Computed values

* Nb2CoCa3O9 (P-3m1): PBEsol+SOC calculated band gap 0.00 eV
* CrAlZr6O2 (Amm2), at 8 GPa: DFT-PBEsol calculated band gap 0.00 eV